Calculated properties

We ran DFT (r2SCAN) on La₂Y₃Ga₄ (P2₁/c) and found that its atomic volume is 26.8 Å³ per atom.
We ran DFT (r2SCAN) on Tl₂Cr₂TeS₆ (C2/m) and found that its magnetization M is 0.55 μB per atom.
When ScNi2B2C (I4/mmm) is calculated with DFT (r2SCAN), the mean net atomic charge of Sc from Bader analysis is 1.76 e, the mean net atomic charge of Ni from Bader analysis is -0.13 e, the mean net atomic charge of B from Bader analysis is 0.53 e and the mean net atomic charge of C from Bader analysis is -2.57 e.
When AuGa (Pnma) is calculated with DFT (r2SCAN), the elastic constant C11 is 124 GPa, the elastic constant C12 is 93.2 GPa, the elastic constant C13 is 89.0 GPa, the elastic constant C22 is 102 GPa, the elastic constant C23 is 92.0 GPa and the elastic constant C33 is 147 GPa.